barium palladium antimonide BaPd₆Sb₄ (No. 187), antimony-site tin (9-fold site), site fraction 1/12 by HSE06 -> density of states within about 0.4 eV of the Fermi level 0.373 states/eV per atom
uranium bismuth telluride UBiTe (No. 129), neutral uranium-on-bismuth antisite, calculated in a cell of 24 atoms by PBEsol -> mean outward shift of the defect site's first shell of neighbours -0.091 Å, largest shift of a host atom 0.136 Å
In2GaTe2Se (I4mm) by PBEsol -> volume 26.2 Å³/atom
Ag2ZnSiO4 (Pc), Hg substituting for Zn, 1 in 4 by MS0 (remark: doubtful: it includes the strain energy of another functional's geometry) -> substitution energy 3.02 eV
Ba4Ga (I4/m), (101) surface, 11.6 Å film by SCAN+rVV10 (remark: doubtful: it includes the strain energy of another functional's geometry) -> surface energy 0.56 J/m2
SrGeF₆(110) surface (No. 225), film 14.9 angstroms in thickness by PBEsol -> surface energy 0.53 J/m2
NbW₃S₇Se (No. 8), 2D sheet, 1 layer thick by rev-vdW-DF2 -> density of states within about 0.2 eV of the Fermi level 0.319 states/eV per atom
intermetallic Mn₃Fe₃Pt₂Ni₂ (No. 99), iron-site aluminum (next to 8 Fe and 4 Mn), 8.33% Al doping by r2SCAN -> density of states within about 0.4 eV of the Fermi level 0.569 states/eV per atom, spin polarisation near the Fermi level -28.74 %, net spin moment of the cell 83.44 μB, largest spin moment on one atom 3.830 μB
intermetallic Ti₂NbAl₃(112̄0) surface (No. 164), film 9.0 angstroms in thickness by PBEsol -> calculated band gap 0.00 eV
intermetallic MgAg₁₂Sn₃ (No. 123), neutral magnesium-on-silver antisite (site 2 of 5), calculated in a cell of 32 atoms by r2SCAN -> mean outward shift of the defect site's first shell of neighbours -0.004 Å, largest shift of a host atom 0.013 Å
cesium scandium cobalt bromide Cs₂ScCoBr₆ (No. 164), neutral cesium interstitial, 30-atom simulation cell, with respect to the elemental phases by r2SCAN -> formation energy 1.34 eV
titanium silicide Ti₅Si (No. 65), titanium-site manganese (site 1 of 3), site fraction 1/30 by MS-PBEl -> density of states within about 0.4 eV of the Fermi level 1.232 states/eV per atom
intermetallic LaRh₄Sn₆ (No. 121) by PBEsol -> bulk modulus 120 GPa
IrSbS(010) surface (No. 29), film 6.0 angstroms in thickness by HSE06 -> mean distance to the nearest neighbour 2.348 Å, distance between the film's outermost nuclei 4.410 Å, shortest distance between two atoms 2.257 Å
intermetallic Ag₇Sn (No. 225), neutral tin vacancy, calculated in a cell of 32 atoms by BEEF-vdW -> density of states within about 0.4 eV of the Fermi level 0.291 states/eV per atom
iron cobalt germanide Fe₂Co₂Ge (No. 166), (0001) slab, film 12.4 angstroms in thickness by v2-sregTM -> work function 4.20 eV
Tl₂HgGeTe₄(001) surface (No. 121), film 10.5 angstroms in thickness by PBEsol -> calculated band gap 0.00 eV
WMoSi2 (P4mm), Ta substituting for Mo, 1 in 8 by HSE06 -> density of states within about 0.4 eV of the Fermi level 0.250 states/eV per atom
platinum nickel palladium germanide Pt₄Ni₃PdGe₄ (No. 121) by PET-OMat-S (machine-learned potential) -> bulk modulus 177 GPa
indium gallium aluminum selenide In₄Ga₃AlSe₈ (No. 111), neutral selenium vacancy (next to 1 Al and 1 Ga), calculated in a cell of 32 atoms by LDA -> density of states within about 0.4 eV of the Fermi level 0.170 states/eV per atom
copper rhodium selenide Cu₂RhSe₄ (No. 10) by r2SCAN -> density of states within about 0.4 eV of the Fermi level 0.414 states/eV per atom
Li2Cu2TiS4 (I-42m) by PBEsol+DMFT -> calculated band gap 1.52 eV
scandium bismuth sulfide ScBi₃S₆ (No. 11), (001) slab, film 11.0 angstroms in thickness by PBEsol -> electron affinity 3.83 eV
zirconium aluminum silicide ZrAl₂Si (No. 139), (100) slab, film 9.6 angstroms in thickness by LDA -> calculated band gap 0.00 eV
Y₂Sc₆SbAs₇ (No. 44) by r2SCAN -> volume 22.3 Å³/atom
intermetallic TaW₈Mo₃ (No. 12), neutral tungsten-on-molybdenum antisite (next to 1 Mo and 7 W), calculated in a cell of 36 atoms by r2SCAN -> mean outward shift of the defect site's first shell of neighbours 0.001 Å, largest shift of a host atom 0.002 Å
chalcopyrite MgGeAs₂, magnesium-site niobium, site fraction 1/10 by SCAN+rVV10 -> net spin moment of the cell 1 μB, largest spin moment on one atom 0.661 μB
CaY2O4 (Fd-3m), Pb substituting for Y, 1 in 16 by r2SCAN+rVV10 -> net spin moment of the cell 1 μB, largest spin moment on one atom 0.201 μB
indium bismuth selenide InBiSe₂ (No. 160) by LAK (remark: doubtful: it includes the strain energy of another functional's geometry) -> formation energy -0.38 eV/atom
alpha-TeO₂(100) surface (No. 92), film 12.1 angstroms in thickness by mBEEF -> ionization energy 6.20 eV
NbS₃-I, 2D sheet, 1 layer thick by HSE06+D3 -> cleavage energy 0.29 J/m2
intermetallic LaAu₂ZnGa₂(112̄0) surface (No. 164), film 8.7 angstroms in thickness by BEEF-vdW (remark: doubtful: it includes the strain energy of another functional's geometry) -> surface energy 0.83 J/m2